{"formula": "Co substituting for Si at the Σ5 (310)[001] symmetric tilt grain boundary in fluorite CoSi2", "case": "1.12 solute atoms per nm²", "xc": "DFT-r2SCAN", "remark": "not checked against measurements; a lower structure may exist", "segregation energy from the same sort of site in bulk CoSi2 (negative if bound) (most stable site) [eV]": -1.16}